DFT results

PBEsol + Boltzmann transport with a constant mean free path gives CaBe2Ge2-type Ir2LaSi2 (r2SCAN-optimized geometry) (remark: the same calculation in r2SCAN missed its lab check; so anisotropic that a polycrystal's value can lie far from the mean) an ordinary weak-field Hall coefficient at 295 K (negative if electron-like) (field along a) of 3.36 ×10⁻¹⁰ m³/C, an ordinary weak-field Hall coefficient at 295 K (negative if electron-like) (field along c) of 0.704 ×10⁻¹⁰ m³/C and an ordinary weak-field Hall coefficient at 295 K (negative if electron-like) (averaged over directions) of 2.48 ×10⁻¹⁰ m³/C. r2SCAN+SOC + Boltzmann transport with a constant mean free path predicts that rock-salt SnAs (r2SCAN-optimized geometry) (remark: the same calculation in r2SCAN missed its lab check) has an ordinary weak-field Hall coefficient at 295 K (negative if electron-like) of -2.58 ×10⁻¹⁰ m³/C. LAK + Boltzmann transport with a constant mean free path predicts that Ga3Au6Sr2 [R-3c] (r2SCAN-optimized geometry) (remark: the same calculation in r2SCAN missed its lab check) has an ordinary weak-field Hall coefficient at 295 K (negative if electron-like) (field along a) of -11.4 ×10⁻¹⁰ m³/C, an ordinary weak-field Hall coefficient at 295 K (negative if electron-like) (field along c) of -4.11 ×10⁻¹⁰ m³/C and an ordinary weak-field Hall coefficient at 295 K (negative if electron-like) (averaged over directions) of -8.94 ×10⁻¹⁰ m³/C. LAK + Boltzmann transport with a constant relaxation time predicts that CsCl-type PdLi [Pm-3m] (r2SCAN-optimized geometry) (remark: the same calculation in r2SCAN missed its lab check on Hall coefficients for a constant mean free path) has an ordinary weak-field Hall coefficient at 295 K (negative if electron-like) of -1.49 ×10⁻¹⁰ m³/C. r2SCAN+SOC + Boltzmann transport with a constant relaxation time predicts that Cu8Cs3Se6 [C2/m] (r2SCAN-relaxed structure, b < c < a) (remark: the same calculation in r2SCAN missed its lab check on Hall coefficients for a constant mean free path; the mean Hall coefficient's sign depends on the scattering that is assumed; so anisotropic that a polycrystal's value can lie far from the mean; numerically unsure, as it hardly conducts in one direction) has an ordinary weak-field Hall coefficient at 295 K (negative if electron-like) (averaged over directions) of -4.34 ×10⁻¹⁰ m³/C. r2SCAN + Boltzmann transport with a constant mean free path gives La6Ge3I5 [C2/m] (r2SCAN structure, axes b < c < a) (remark: this method missed its lab check; without dispersion, so weakly bound layers or chains may lie too far apart; so anisotropic that a polycrystal's value can lie far from the mean) an ordinary weak-field Hall coefficient at 295 K (negative if electron-like) (averaged over directions) of -24.3 ×10⁻¹⁰ m³/C. r2SCAN + Boltzmann transport with a constant mean free path predicts that Ni3Zr2Si4 [Cmce] (r2SCAN cell and atomic positions, with b > c > a) (remark: this method missed its lab check; a component's sign depends on the scattering that is assumed; so anisotropic that a polycrystal's value can lie far from the mean) has an ordinary weak-field Hall coefficient at 295 K (negative if electron-like) (field along a) of 7.54 ×10⁻¹⁰ m³/C, an ordinary weak-field Hall coefficient at 295 K (negative if electron-like) (field along b) of 2.42 ×10⁻¹⁰ m³/C, an ordinary weak-field Hall coefficient at 295 K (negative if electron-like) (field along c) of -0.746 ×10⁻¹⁰ m³/C and an ordinary weak-field Hall coefficient at 295 K (negative if electron-like) (averaged over directions) of 3.07 ×10⁻¹⁰ m³/C. LAK + Boltzmann transport with a constant mean free path gives PdLaSb [P6_3/mmc] (r2SCAN-optimized geometry) (remark: the same calculation in r2SCAN missed its lab check; without dispersion, so weakly bound layers or chains may lie too far apart; so anisotropic that a polycrystal's value can lie far from the mean) an ordinary weak-field Hall coefficient at 295 K (negative if electron-like) (field along a) of 7.00 ×10⁻¹⁰ m³/C, an ordinary weak-field Hall coefficient at 295 K (negative if electron-like) (field along c) of 10.3 ×10⁻¹⁰ m³/C and an ordinary weak-field Hall coefficient at 295 K (negative if electron-like) (averaged over directions) of 8.10 ×10⁻¹⁰ m³/C. PBEsol + Boltzmann transport with a constant mean free path gives C15 LaOs2 [Fd-3m] (r2SCAN structure) (remark: the same calculation in r2SCAN missed its lab check) an ordinary weak-field Hall coefficient at 295 K (negative if electron-like) of 2.64 ×10⁻¹⁰ m³/C. PBEsol + Boltzmann transport with a constant mean free path predicts that epsilon-NiIn [P6/mmm] (r2SCAN structure) (remark: the same calculation in r2SCAN missed its lab check; so anisotropic that a polycrystal's value can lie far from the mean) has an ordinary weak-field Hall coefficient at 295 K (negative if electron-like) (field along a) of 1.21 ×10⁻¹⁰ m³/C, an ordinary weak-field Hall coefficient at 295 K (negative if electron-like) (field along c) of -12.8 ×10⁻¹⁰ m³/C and an ordinary weak-field Hall coefficient at 295 K (negative if electron-like) (averaged over directions) of -3.48 ×10⁻¹⁰ m³/C. PBEsol + Boltzmann transport with a constant mean free path gives Cu8BaP4 [I4/m] (r2SCAN-optimized geometry) (remark: the same calculation in r2SCAN missed its lab check; so anisotropic that a polycrystal's value can lie far from the mean) an ordinary weak-field Hall coefficient at 295 K (negative if electron-like) (field along a) of 4.08 ×10⁻¹⁰ m³/C, an ordinary weak-field Hall coefficient at 295 K (negative if electron-like) (field along c) of 1.47 ×10⁻¹⁰ m³/C and an ordinary weak-field Hall coefficient at 295 K (negative if electron-like) (averaged over directions) of 3.21 ×10⁻¹⁰ m³/C. r2SCAN+SOC + Boltzmann transport with a constant relaxation time gives Ni2SrP2 [I4/mmm] (r2SCAN-optimized geometry) (remark: the same calculation in r2SCAN missed its lab check on Hall coefficients for a constant mean free path; a component's sign depends on the scattering that is assumed; so anisotropic that a polycrystal's value can lie far from the mean) an ordinary weak-field Hall coefficient at 295 K (negative if electron-like) (field along a) of 0.644 ×10⁻¹⁰ m³/C, an ordinary weak-field Hall coefficient at 295 K (negative if electron-like) (field along c) of -0.465 ×10⁻¹⁰ m³/C and an ordinary weak-field Hall coefficient at 295 K (negative if electron-like) (averaged over directions) of 0.274 ×10⁻¹⁰ m³/C. HSE06 + Boltzmann transport with a constant relaxation time predicts that NiNb4Si [P4/mcc] (r2SCAN-optimized geometry) (remark: the same calculation in r2SCAN missed its lab check on Hall coefficients for a constant mean free path; so anisotropic that a polycrystal's value can lie far from the mean) has an ordinary weak-field Hall coefficient at 295 K (negative if electron-like) (field along a) of 5.88 ×10⁻¹⁰ m³/C, an ordinary weak-field Hall coefficient at 295 K (negative if electron-like) (field along c) of -1.22 ×10⁻¹⁰ m³/C and an ordinary weak-field Hall coefficient at 295 K (negative if electron-like) (averaged over directions) of 3.51 ×10⁻¹⁰ m³/C. HSE06 + Boltzmann transport with a constant relaxation time gives Lu4B3C4 [P-1] (r2SCAN structure, axes a < b < c) (remark: the same calculation in r2SCAN missed its lab check on Hall coefficients for a constant mean free path; the mean Hall coefficient's sign depends on the scattering that is assumed; so anisotropic that a polycrystal's value can lie far from the mean) an ordinary weak-field Hall coefficient at 295 K (negative if electron-like) (averaged over directions) of -1.17 ×10⁻¹⁰ m³/C. r2SCAN+SOC + Boltzmann transport with a constant mean free path gives Ru2Zr [P6_3/mmc] (r2SCAN-optimized geometry) (remark: the same calculation in r2SCAN missed its lab check; the mean Hall coefficient's sign depends on the scattering that is assumed) an ordinary weak-field Hall coefficient at 295 K (negative if electron-like) (field along a) of 1.31 ×10⁻¹⁰ m³/C, an ordinary weak-field Hall coefficient at 295 K (negative if electron-like) (field along c) of -2.58 ×10⁻¹⁰ m³/C and an ordinary weak-field Hall coefficient at 295 K (negative if electron-like) (averaged over directions) of 0.014 ×10⁻¹⁰ m³/C. PBEsol + Boltzmann transport with a constant relaxation time gives potarite (HgPd) [P4/mmm] (r2SCAN-optimized geometry) (remark: the same calculation in r2SCAN missed its lab check on Hall coefficients for a constant mean free path) an ordinary weak-field Hall coefficient at 295 K (negative if electron-like) (field along a) of -0.505 ×10⁻¹⁰ m³/C, an ordinary weak-field Hall coefficient at 295 K (negative if electron-like) (field along c) of 0.978 ×10⁻¹⁰ m³/C and an ordinary weak-field Hall coefficient at 295 K (negative if electron-like) (averaged over directions) of -0.011 ×10⁻¹⁰ m³/C. HSE06 + Boltzmann transport with a constant relaxation time predicts that Sn3NiBa [I4mm] (r2SCAN-optimized geometry) (remark: the same calculation in r2SCAN missed its lab check on Hall coefficients for a constant mean free path) has an ordinary weak-field Hall coefficient at 295 K (negative if electron-like) (field along a) of 3.52 ×10⁻¹⁰ m³/C, an ordinary weak-field Hall coefficient at 295 K (negative if electron-like) (field along c) of 4.34 ×10⁻¹⁰ m³/C and an ordinary weak-field Hall coefficient at 295 K (negative if electron-like) (averaged over directions) of 3.79 ×10⁻¹⁰ m³/C. LAK + Boltzmann transport with a constant relaxation time gives ReBiO4 [Cmcm] (r2SCAN cell and atomic positions, with b > c > a) (remark: the same calculation in r2SCAN missed its lab check on Hall coefficients for a constant mean free path; the mean Hall coefficient's sign depends on the scattering that is assumed; so anisotropic that a polycrystal's value can lie far from the mean; numerically unsure, as it hardly conducts in one direction) an ordinary weak-field Hall coefficient at 295 K (negative if electron-like) (field along a) of 1.98 ×10⁻¹⁰ m³/C, an ordinary weak-field Hall coefficient at 295 K (negative if electron-like) (field along b) of 0.293 ×10⁻¹⁰ m³/C, an ordinary weak-field Hall coefficient at 295 K (negative if electron-like) (field along c) of -0.612 ×10⁻¹⁰ m³/C and an ordinary weak-field Hall coefficient at 295 K (negative if electron-like) (averaged over directions) of 0.553 ×10⁻¹⁰ m³/C. LAK + Boltzmann transport with a constant mean free path predicts that Ir3HfB4 [P6_3/m] (r2SCAN-optimized geometry) (remark: the same calculation in r2SCAN missed its lab check; so anisotropic that a polycrystal's value can lie far from the mean) has an ordinary weak-field Hall coefficient at 295 K (negative if electron-like) (field along a) of -6.75 ×10⁻¹⁰ m³/C, an ordinary weak-field Hall coefficient at 295 K (negative if electron-like) (field along c) of 0.110 ×10⁻¹⁰ m³/C and an ordinary weak-field Hall coefficient at 295 K (negative if electron-like) (averaged over directions) of -4.46 ×10⁻¹⁰ m³/C. r2SCAN+SOC + Boltzmann transport with a constant mean free path predicts that SrPd2Sb2 [P4/nmm] (r2SCAN structure) (remark: the same calculation in r2SCAN missed its lab check; so anisotropic that a polycrystal's value can lie far from the mean) has an ordinary weak-field Hall coefficient at 295 K (negative if electron-like) (field along a) of 1.64 ×10⁻¹⁰ m³/C, an ordinary weak-field Hall coefficient at 295 K (negative if electron-like) (field along c) of -1.81 ×10⁻¹⁰ m³/C and an ordinary weak-field Hall coefficient at 295 K (negative if electron-like) (averaged over directions) of 0.491 ×10⁻¹⁰ m³/C. HSE06 + Boltzmann transport with a constant relaxation time predicts that CdAuLa [P-62m] (r2SCAN-optimized geometry) (remark: the same calculation in r2SCAN missed its lab check on Hall coefficients for a constant mean free path; a component's sign depends on the scattering that is assumed) has an ordinary weak-field Hall coefficient at 295 K (negative if electron-like) (field along a) of 1.86 ×10⁻¹⁰ m³/C, an ordinary weak-field Hall coefficient at 295 K (negative if electron-like) (field along c) of 8.67 ×10⁻¹⁰ m³/C and an ordinary weak-field Hall coefficient at 295 K (negative if electron-like) (averaged over directions) of 4.13 ×10⁻¹⁰ m³/C. HSE06 + Boltzmann transport with a constant mean free path gives antiperovskite InSc3C (r2SCAN-optimized geometry) (remark: the same calculation in r2SCAN missed its lab check; its Fermi surface is small, so slight doping could change this greatly) an ordinary weak-field Hall coefficient at 295 K (negative if electron-like) of -164 ×10⁻¹⁰ m³/C. HSE06 + Boltzmann transport with a constant relaxation time gives Hg2Ca [P6/mmm] (r2SCAN-optimized geometry) (remark: the same calculation in r2SCAN missed its lab check on Hall coefficients for a constant mean free path) an ordinary weak-field Hall coefficient at 295 K (negative if electron-like) (field along a) of 0.995 ×10⁻¹⁰ m³/C, an ordinary weak-field Hall coefficient at 295 K (negative if electron-like) (field along c) of 12.4 ×10⁻¹⁰ m³/C and an ordinary weak-field Hall coefficient at 295 K (negative if electron-like) (averaged over directions) of 4.78 ×10⁻¹⁰ m³/C. r2SCAN + Boltzmann transport with a constant relaxation time gives TaSn2 [Fddd] (r2SCAN structure, axes a < b < c) (remark: this method missed its lab check on Hall coefficients for a constant mean free path) an ordinary weak-field Hall coefficient at 295 K (negative if electron-like) (field along a) of -5.33 ×10⁻¹⁰ m³/C, an ordinary weak-field Hall coefficient at 295 K (negative if electron-like) (field along b) of -3.89 ×10⁻¹⁰ m³/C, an ordinary weak-field Hall coefficient at 295 K (negative if electron-like) (field along c) of 1.82 ×10⁻¹⁰ m³/C and an ordinary weak-field Hall coefficient at 295 K (negative if electron-like) (averaged over directions) of -2.46 ×10⁻¹⁰ m³/C.